1. methylated amorphous SiO2 (a model of SiOCH), with 2.8 Si-CH3 and 1.4 OH per nm², carrying the product of O-H* + Ru(dmbd)(CO)3 → O-Ru(CO)3(dmbd·H)*, H2 adsorbed, 1.45 nm² cell: transition-state theory on r2SCAN+rVV10 (remark: not checked against measurements; one patch of a glass that a learned potential made; the slab may have a lower form) log₁₀ of the Arrhenius prefactor for desorption of the intact molecule, in s⁻¹, at 250 °C 12.6, log10 of the molecular desorption rate constant in s⁻¹ at 150 °C 12.8, log10 of the molecular desorption rate constant in s⁻¹ at 250 °C 12.8, log10 of the molecular desorption rate constant in s⁻¹ at 350 °C 12.7, log10 of the molecular desorption rate constant in s⁻¹ at 450 °C 12.7